Calculated properties

With r2SCAN+SOC, we obtain for Fr2ZnF5 in P4/mmm a formation energy of -2.48 eV per atom.
Calculations on MgScTi in I4mm with LAK yield a volume per atom of 21.7 Å3/atom.
Calculations on Ti2TaNbCu8 in C2/m ((010) plane strained biaxially by -2%) with DFT (r2SCAN) yield an average DOS within approximately ±0.4 eV of the Fermi level of 0.434 states/eV per atom, an E_strained − E_unstrained of 12.36 meV atom⁻¹ and an average of the two in-plane principal stresses (tension taken as positive) of -7.749 GPa.
With DFT (LDA), we obtain for MgNb2Rh3 in P4/mmm (remark: doubtful: it includes the strain energy of another functional's geometry) a formation energy of -0.45 eV per atom.
Calculations on PtNiSe4 in P2/m with rVV10 yield a bulk modulus B0 of 59 GPa.
Calculations on BeZnSn2Sb3P in P1 with PET-OMat-S (machine-learned potential) yield a volume per atom of 28.1 Å3/atom.
With r2SCAN+SOC, we obtain for SnFe3Ge2 in P6/mmm (uniaxial [11-20] strain of -1.5%) a magnetic moment of 1.09 Bohr magnetons per atom.
With hybrid DFT (HSE06), we obtain for MgNiO2 in Pmmm a volume per atom of 9.1 Å3/atom.